Computed values

trigonal AlSnO3 (P-31m, trigonal) by PBEsol -> formation enthalpy -2.2 eV atom⁻¹
TiPtAu (I4mm) by PET-MAD-S 1.6 (machine-learned potential) -> formation enthalpy -0.8 eV atom⁻¹
V2Ni8AlGa (P-1) by r²SCAN -> formation enthalpy -0.3 eV atom⁻¹
NbWMn4 (P-3m1) by PBEsol -> formation enthalpy -0.2 eV atom⁻¹
tetragonal Pd8In (I4/mmm, tetragonal) by r²SCAN -> formation enthalpy -0.2 eV atom⁻¹
monoclinic Pt4S2Se3Te3 (Pm, monoclinic) by rev-vdW-DF2 (remark: doubtful: it includes the strain energy of another functional's geometry) -> formation enthalpy -0.3 eV atom⁻¹
rhombohedral In3GaPSb3 (R3m, rhombohedral) by PBEsol -> formation enthalpy -0.1 eV atom⁻¹
tetragonal La4RhPd (P4/mcc, tetragonal) by SevenNet-l3i5 (machine-learned potential) -> formation enthalpy -0.5 eV atom⁻¹